crystal	space group	system	functional	work function [eV]
Bi1 In2 Te1(001) surface	Cmcm	thickness t = 15.3 Å	LDA	4.61